Calculated properties

DFT (r2SCAN) predicts that tetragonal AuBPt₂Sr in No. 99 has an energy of formation of -0.6 eV/atom. Meep, on r2SCAN predicts that hexagonal OSc₃ in No. 182 has a wire-grid extinction ratio at 365 nm of 16.6 dB and a wire-grid transmittance at 365 nm of 63 %.